RuNiAl₂ [P4/mmm, #123], (110) slab, film thickness 8.4 Å by GGA-PBE → density of states within about 0.2 eV of the Fermi level 0.536 states/eV per atom
B₃N₂P [Cm, #8], (010) slab, film thickness 6.7 Å by PBE+D3(BJ) (remark: doubtful: the gap is so narrow that the bands may be crossed or inverted) → theoretical smallest direct gap 0.348 eV
SnPbSSe, neutral lead antisite on the selenium site (Pb_{Se}) in a sheet, simulation box of 36 atoms by DFT-LDA (remark: doubtful) → work function 4.34 eV
WTiSiGe [Pmm2, #25], niobium on the tungsten site (Nb_{W}), 1 of 8 replaced by r2SCAN meta-GGA → density of states within about 0.4 eV of the Fermi level 0.429 states/eV per atom
rock-salt PbSe [Fm-3m], (110) surface, 15.4 Å film by SCAN → ionization energy 4.70 eV
InGa₂Al₃P₆ [Cm, #8] by PET-OMat-S (machine-learned potential) → bulk modulus 76 GPa
AsSbCl₃I₃ [P3, #143], freestanding sheet, 1L by r2SCAN+rVV10 (remark: doubtful) → electron affinity 3.87 eV
cubic lithium sulfide by DFT-LDA → theoretical smallest direct gap 4.069 eV
Co₃Mn [Pm3̄m, #221] by RPBE (remark: doubtful) → density of states within about 0.2 eV of the Fermi level 1.971 states/eV per atom, mean Fermi velocity 2.140 10⁵ m/s
CoCu2 [I4/mmm], (001) surface, 11.0 Å film by GGA-PBEsol → work function 4.75 eV
WMoGe₂Si₂ [C2/m, #12], (110) slab, film thickness 9.0 Å by GGA-PBEsol → mean distance to the nearest neighbour 2.570 Å, distance between the film's outermost nuclei 8.020 Å, shortest distance between two atoms 2.520 Å
CaMg₂Sb₂ [P3̄m1, #164], (101̄1) slab, film thickness 17.7 Å by GGA-PBE (remark: doubtful: it includes the strain energy of another functional's geometry) → surface energy 0.72 J/m2
InGa3Al2N6 [P3m1], neutral N vacancy (site 1 of 6), 36-atom cell, from the pure elements by SevenNet-0 (machine-learned potential) → formation energy 3.85 eV
MgSn₂O₃ [Cmme, #67], freestanding sheet, 2-layer stack by PBE+D3(BJ) → electron affinity 3.57 eV
MgZnSSe [R3m, #160], (112̄0) slab, film thickness 4.0 Å by r2SCAN meta-GGA → theoretical band gap 3.54 eV
WMoS₂Se₂ [P6̄m2, #187] by PBE+D3(BJ) → lattice constant a 3.214 Å, lattice constant c 12.42 Å
SnSi₂ [I4/mmm, #139], (100) slab, film thickness 6.7 Å by GGA-PBE → theoretical band gap 0.00 eV
Cd₄ZnS₃Se₂ [Imm2, #44] by DFT-LDA → bulk modulus 64 GPa
Hf₃CN₂ [P2/m, #10] by MACE-MPA-0 (machine-learned potential) → bulk modulus 291 GPa
CdHgS2 [Pmn21] by Stillinger-Weber (force field) → volume 25.0 Å³/atom
TiMo₂ [P2₁/m, #11], (010) slab, film thickness 4.4 Å by GGA-PBE → density of states within about 0.2 eV of the Fermi level 1.423 states/eV per atom
Ge3Sn2SiN8 [R-3m] by DFT-LDA → theoretical widest gap near the Fermi level 1.492 eV, theoretical gap between filled and empty levels 1.492 eV
CuBiOTe [P4/nmm] by GGA-PBEsol (remark: doubtful) → density of states within about 0.2 eV of the Fermi level 0.081 states/eV per atom
IrAl, (110)-oriented slab, ≈11-Å-thick layer by GGA-PBEsol → lattice constant a 2.989 Å, lattice constant b 4.228 Å, mean distance to the nearest neighbour 2.542 Å, height between the outermost atoms 8.736 Å